Calculated properties

## amorphous InGaZnO4, In atom (neighbours O at 2.09, 2.17, 2.19, 2.20 and 2.20 Å; nearest metal Zn at 2.89 Å; 2.5 Å from the defect) at an O vacancy (charge +2; the missing O was bonded to 2 In and 1 Ga; nearest metals Ga at 2.4 Å, In at 2.5 Å, In at 2.5 Å, Ga at 3.0 Å and Zn at 3.1 Å)
LAK ΔSCF on r2SCAN geometries results
remark: not checked against measurements; a learned potential made the glass; without the cell's charged background, about 0.2 eV higher per unit of positive charge
In 3d core-level binding energy shift relative to the In average in the defect-free film: 0.45 eV